DFT results

ScTi5 (P-62m) / r2SCAN / shortest Ti–Ti bond length 2.89 Å / NN Sc–Ti separation 2.97 Å
monoclinic Eu$_{2}$Ge$_{2}$Se$_{5}$ (P2$_{1}$/c, monoclinic) / r²SCAN+rVV10 / NN Ge–Se separation 2.33 Å / NN Eu–Se separation 3.01 Å
trigonal Ca$_{2}$Ag$_{6}$In intermetallic (P$\bar{3}$m1, trigonal) / r2SCAN / shortest Ag–Ag bond length 2.79 Å / NN Ag–In separation 2.80 Å / NN Ca–Ag separation 3.20 Å
triclinic silver ruthenium oxide Ag$_{3}$RuO$_{4}$ (P$\bar{1}$, triclinic) / r2SCAN / NN Ru–O separation 1.84 Å / NN Ag–O separation 2.08 Å
cubic MnRuPdGa intermetallic (F$\bar{4}$3m, cubic) / r2SCAN / NN Mn–Pd separation 2.63 Å / NN Mn–Ru separation 2.63 Å / NN Ru–Ga separation 2.63 Å
orthorhombic AuGe$_{3}$Te$_{4}$ (Amm2, orthorhombic) / r²SCAN+rVV10 / NN Ge–Te separation 2.84 Å / NN Au–Te separation 2.88 Å
trigonal sodium lead copper fluoride NaPbCuF$_{6}$ (P312, trigonal) / r2SCAN / NN Cu–F separation 1.90 Å / NN Na–F separation 2.24 Å / NN Pb–F separation 2.44 Å
LiInSnSe4 (I-4) / r²SCAN+rVV10 / NN Li–Se separation 2.54 Å / NN Sn–Se separation 2.54 Å / NN In–Se separation 2.59 Å
monoclinic potassium tantalum hydride K$_{2}$TaH$_{7}$ (C2/c, monoclinic) / r2SCAN / NN Ta–H separation 1.83 Å / NN K–H separation 2.58 Å
orthorhombic lithium silver chloride Li$_{2}$AgCl$_{3}$ (Fdd2, orthorhombic) / r2SCAN / NN Li–Cl separation 2.35 Å / NN Ag–Cl separation 2.58 Å
rhombohedral barium lead antimonide BaPb$_{2}$Sb$_{2}$ (R$\bar{3}$m, rhombohedral) / r²SCAN+rVV10 / NN Pb–Sb separation 3.05 Å / NN Ba–Sb separation 3.47 Å
Ni2Au2In (P4/mbm) / r2SCAN / shortest Ni–Ni bond length 2.37 Å / NN Ni–In separation 2.56 Å / NN Ni–Au separation 2.65 Å
triclinic C$_{15}$H$_{20}$O$_{3}$ (P$\bar{1}$, triclinic) / r²SCAN+rVV10 / NN H–O separation 0.97 Å / NN C–H separation 1.08 Å / NN C–O separation 1.22 Å / shortest C–C bond length 1.39 Å
tetragonal Sr$_{2}$Pt$_{4}$InGa$_{3}$ intermetallic (P$\bar{4}$m2, tetragonal) / r2SCAN / NN Pt–Ga separation 2.50 Å / NN Pt–In separation 2.67 Å / NN Sr–Pt separation 3.33 Å
orthorhombic Mg$_{3}$Rh$_{3}$Ga intermetallic (Cmmm, orthorhombic) / r2SCAN / NN Rh–Ga separation 2.52 Å / NN Mg–Rh separation 2.63 Å
cubic Y$_{6}$Mg$_{2}$ON (Fm$\bar{3}$m, cubic) / r2SCAN / NN Y–N separation 2.41 Å / NN Y–O separation 2.45 Å / NN Y–Mg separation 3.44 Å
ZrPdCuAl (P-3m1) / r2SCAN / NN Cu–Al separation 2.55 Å / NN Pd–Al separation 2.56 Å / NN Zr–Cu separation 2.72 Å
orthorhombic Mg$_{2}$RhIn$_{5}$ intermetallic (Cmcm, orthorhombic) / r2SCAN / NN Mg–Rh separation 2.71 Å / NN Rh–In separation 2.75 Å / shortest In–In bond length 3.06 Å
rhombohedral ZnNi$_{2}$SbO$_{6}$ (R3, rhombohedral) / r²SCAN+U / NN Ni–O separation 1.97 Å / NN Sb–O separation 1.97 Å / NN Zn–O separation 2.00 Å
hexagonal hafnium aluminum boride HfAlB$_{4}$ (P6/mmm, hexagonal) / r2SCAN / shortest B–B bond length 1.76 Å / NN Al–B separation 2.39 Å / NN Hf–B separation 2.54 Å
hexagonal Ti$_{3}$Rh$_{2}$In$_{3}$ intermetallic (P$\bar{6}$2m, hexagonal) / r2SCAN / NN Ti–Rh separation 2.67 Å / NN Rh–In separation 2.84 Å
orthorhombic cerium rhodium silicide Ce$_{3}$Rh$_{3}$Si$_{2}$ (Pnma, orthorhombic) / r2SCAN / NN Rh–Si separation 2.39 Å / NN Ce–Rh separation 2.81 Å
monoclinic lithium yttrium protactinium selenide Li$_{2}$Y$_{2}$PaSe$_{6}$ (C2/m, monoclinic) / r²SCAN+rVV10 / NN Li–Se separation 2.82 Å / NN Pa–Se separation 2.84 Å / NN Y–Se separation 2.85 Å
monoclinic CaSi$_{2}$O$_{5}$ / r2SCAN / NN Si–O separation 1.63 Å / NN Ca–O separation 2.26 Å
monoclinic K$_{2}$Hg$_{2}$TeO$_{6}$ (C2/m, monoclinic) / r2SCAN / NN Te–O separation 1.95 Å / NN Hg–O separation 2.33 Å / NN K–O separation 2.72 Å
triclinic C$_{4}$H$_{13}$N$_{3}$NiO$_{6}$V$_{2}$ (P$\bar{1}$, triclinic) / r²SCAN+rVV10 / NN N–H separation 1.02 Å / NN H–C separation 1.09 Å / NN V–O separation 1.62 Å / NN Ni–O separation 2.02 Å
trigonal SrGe$_{2}$ (strontium digermanide) (P$\bar{3}$m1, trigonal) / r2SCAN / shortest Ge–Ge bond length 2.58 Å / NN Sr–Ge separation 3.17 Å
Ca2NiO3Br (P4/nmm) / r²SCAN+U+rVV10 / NN Ni–O separation 1.88 Å / NN Ca–O separation 2.23 Å / NN Ca–Br separation 2.99 Å
orthorhombic iron cobalt rhodium phosphide Fe$_{2}$CoRhP$_{2}$ (Pmc2$_{1}$, orthorhombic) / r2SCAN / NN Fe–P separation 2.15 Å / NN Co–P separation 2.19 Å / NN Rh–P separation 2.32 Å
orthorhombic CrRu$_{3}$ intermetallic (Pmm2, orthorhombic) / r2SCAN / NN Cr–Ru separation 2.62 Å / shortest Ru–Ru bond length 2.62 Å
tetragonal hafnium zirconium arsenide HfZr$_{2}$As$_{2}$ (P4/mbm, tetragonal) / r2SCAN / NN Zr–As separation 2.73 Å / NN Hf–As separation 2.77 Å
Mn2Ni9Bi (P4/mmm) / r2SCAN / shortest Ni–Ni bond length 2.48 Å / NN Mn–Ni separation 2.49 Å / NN Ni–Bi separation 2.58 Å